Task: estimate the optB88-vdW result for Tl2SeI4 [I4/mmm].
Answer: C13 7.12 GPa, C33 21.40 GPa, C44 5.65 GPa, Poisson's ratio (Hill) 0.293, aggregate compressional wave velocity VP 2.032 km/s and polycrystalline shear wave velocity 1.100 km/s

Task: estimate the SOGGA result for RuAl (ruthenium aluminide) [Pmmn].
Answer: electronic density of states near the Fermi level (within about 0.2 eV) 1.031 states/eV per atom and mean Fermi speed 3.234 10⁵ m/s

Q: What does r²SCAN give for Zn2SrCs2Se3S [Cm]?
A: The V/N is 30.7 Å^3/atom.

Task: estimate the GGA-PBEsol result for ThSi2-type yttrium disilicide [I4_1/amd] (-1.5% uniaxial strain along [100]).
Answer: electronic density of states near the Fermi level (within about 0.2 eV) 0.391 states/eV per atom, elastic strain energy 0.247 meV per atom and uniaxial stress (tension positive) -0.803 GPa

Q: What does GGA-PBEsol give for Ba4N2HBr [R-3m] (-1.5% biaxial strain in the (0001) plane)?
A: The lowest optical phonon frequency at Γ (imaginary shown as negative) is 22.81 1/cm.

Q: What does GGA-PBEsol give for PbSnSi [Imm2] (remark: without LO-TO splitting)?
A: The highest phonon wavenumber at q = 0 (without LO–TO splitting) is 353 1/cm.

Task: estimate the r²SCAN result for Cu2As [P4/nmm].
Answer: electronic density of states near the Fermi level (within about 0.2 eV) 0.321 states/eV per atom, direction-averaged ωp 6.262 eV, Drude ħω_p (ab-plane component) 6.692 eV, c-axis Drude plasma frequency 5.299 eV, direction-averaged resistivity scaling figure of merit (ρ0λ) 10.51 10⁻¹⁶ Ω m² and ρλ figure of merit for basal-plane transport 9.498 10⁻¹⁶ Ω m²

Q: What does PET-OMAD-S (machine-learned potential) give for Rh4SrBaGe2As2 [Amm2]?
A: The E_f is -0.79 eV per atom.

Task: estimate the HISS result for PbInFe2 [Imm2].
Answer: net spin moment 1.36 μB/atom

Task: estimate the GGA-PBEsol result for AlZnPTe [R3m] (remark: doubtful).
Answer: static dielectric constant ε0 11.2

Q: What does HSE give for Ca4P2IBr [P2/m]?
A: The theoretical minimum vertical band gap is 2.412 eV and the reciprocal of the direction-averaged inverse hole effective mass is 0.706 m0.

Task: estimate the r²SCAN+D3(BJ) result for AuAgBr2Cl2 [P-1] (-1.5% biaxial strain in the (001) plane) (remark: without LO-TO splitting).
Answer: highest phonon wavenumber at q = 0 (without LO–TO splitting) 338 1/cm

Task: estimate the OFR2 result for Ru10SiGe [C2/m].
Answer: electronic density of states near the Fermi level (within about 0.4 eV) 1.056 states/eV per atom

Q: What does MACE-MPA-0+D3(BJ) (machine-learned potential) give for PbSrTeO6 [P312] (remark: without LO-TO splitting)?
A: The highest phonon wavenumber at q = 0 (without LO–TO splitting) is 639 1/cm.

Task: estimate the HSE03 result for In3GaAs4 [Pmn2_1].
Answer: V/N 27.1 Å^3/atom

Task: estimate the MS0 result for Cd2SiGePSbAs2 [P1].
Answer: electron effective mass 0.06 m0

Task: estimate the r²SCAN result for Zn6S5Te [Cm] (+2% uniaxial strain along [010], other dimensions held).
Answer: lowest optical phonon frequency at Γ (imaginary shown as negative) 50.31 1/cm

Q: What does PET-OMAD-S (machine-learned potential) give for CdMgK2As2 [P-4m2]?
A: The E_f is -0.56 eV per atom.

Task: estimate the r²SCAN result for TiTa2N3 [P-62c].
Answer: electrical resistivity at 300 K 26.3 μΩ·cm

Q: What does HSE give for W4V2CN5 [P3m1] (on the lattice of Nb4V2CN5)?
A: The electronic density of states near the Fermi level (within about 0.4 eV) is 0.464 states/eV per atom.

Task: estimate the HSE result for NbRb2CsSe3Te [Cm] (+1% uniaxial strain along [010]).
Answer: largest Rb–ligand distance in the first coordination shell 3.784 angstrom

Task: estimate the PET-MAD-S 1.6 (machine-learned potential) result for Hg4S3Te [Amm2] (remark: without LO-TO splitting).
Answer: highest phonon wavenumber at q = 0 (without LO–TO splitting) 263 1/cm

Task: estimate the r²SCAN result for InTi2 [Cmcm].
Answer: a-axis lattice constant 3.134 angstrom, b-axis length 14.55 angstrom, unit cell dimension c 4.839 angstrom, density ρ 6.338 g/cm3 and mean NN distance 2.814 angstrom

Task: estimate the HSEsol result for Co2CuAl [Fm-3m] (remark: doubtful).
Answer: V/N 12.4 Å^3/atom

Task: estimate the MACE-MPA-0 (machine-learned potential) result for HfZn5 [Cmmm] (remark: without LO-TO splitting).
Answer: highest phonon wavenumber at q = 0 (without LO–TO splitting) 169 1/cm

Task: estimate the GGA-PBEsol result for LaSc2Ga3 [P4/mmm] (+0.8% biaxial strain in the (001) plane).
Answer: lowest optical phonon frequency at Γ (imaginary shown as negative) 77.78 1/cm

Task: estimate the r²SCAN+D3(BJ) result for Ga2ZnGeO6 [P-3m1].
Answer: lowest optical phonon frequency at Γ (imaginary shown as negative) 43.46 1/cm

Q: What does HSE give for Ca2BiBr [R-3m]?
A: The V/N is 33.4 Å^3/atom.

Q: What does HISS give for BaSrZr2O6 [Imm2]?
A: The theoretical electronic band gap is 5.87 eV.

Task: estimate the MACE-MPA-0+D3(BJ) (machine-learned potential) result for Bi2InS4Cl [C2/m].
Answer: E_f -0.72 eV per atom

Task: estimate the r²SCAN result for Cu4AuSb [F-43m] (remark: without LO-TO splitting).
Answer: highest phonon wavenumber at q = 0 (without LO–TO splitting) 301 1/cm

Q: What does r²SCAN give for La4CuIn3 [Pmm2] (+0.5% uniaxial strain along [010]) (remark: without LO-TO splitting)?
A: The highest phonon wavenumber at q = 0 (without LO–TO splitting) is 163 1/cm.